Computed values

Ni2TiSn in P63/mmc; r2SCAN; perceptual lightness L* 79; a* value 0.00; colour coordinate b* 1; metric chroma C*_ab 1
Pd14ZnAl in P4/mmm; r2SCAN; perceptual lightness L* 85; a* value 0.00; colour coordinate b* 5; metric chroma C*_ab 5
Sr4Ag3Ga in Pmm2; r2SCAN; perceptual lightness L* 81; a* value -3; colour coordinate b* 9; metric chroma C*_ab 9
TaAl2 in No. 63; r2SCAN; perceptual lightness L* 77; a* value -3; colour coordinate b* 3; metric chroma C*_ab 4
Y2Ni3B6 in Cmmm; r2SCAN; perceptual lightness L* 77; a* value 4; colour coordinate b* 4; metric chroma C*_ab 5
NbV2Al4 in No. 139; r2SCAN; perceptual lightness L* 77; a* value -3; colour coordinate b* 3; metric chroma C*_ab 4
FeRuIrAl in No. 216; r2SCAN; perceptual lightness L* 79; a* value 2; colour coordinate b* -5; metric chroma C*_ab 6
Y3As2 in No. 164; r²SCAN+rVV10; perceptual lightness L* 65; a* value 11; colour coordinate b* 6; metric chroma C*_ab 13
PdCuAu5 in Cmmm; r2SCAN; perceptual lightness L* 82; a* value 1; colour coordinate b* 6; metric chroma C*_ab 6
K3Pd2H4 in No. 63; r2SCAN; perceptual lightness L* 60; a* value 12; colour coordinate b* 24; metric chroma C*_ab 27
YRhSi3 in No. 65; r2SCAN; perceptual lightness L* 71; a* value 0.00; colour coordinate b* 0.00; metric chroma C*_ab 0.00
LaZn2Al5 in No. 71; r2SCAN; perceptual lightness L* 85; a* value 0.00; colour coordinate b* -2; metric chroma C*_ab 2
La4AuSeS2 in P2/m; r²SCAN+rVV10; perceptual lightness L* 63; a* value 20; colour coordinate b* 26; metric chroma C*_ab 33
Y3SeS2 in No. 164; r2SCAN; perceptual lightness L* 87; a* value -3; colour coordinate b* 34; metric chroma C*_ab 34
LaCuSi in No. 71; r2SCAN; perceptual lightness L* 74; a* value -4; colour coordinate b* 3; metric chroma C*_ab 5
RuBe2 in P63/mmc; r2SCAN; perceptual lightness L* 84; a* value -1; colour coordinate b* 3; metric chroma C*_ab 3